DFT results

alpha-quartz SiO2 | rigid-ion Morse (force field) | energy difference ΔE with respect to the P41212 phase -58.12 meV atom⁻¹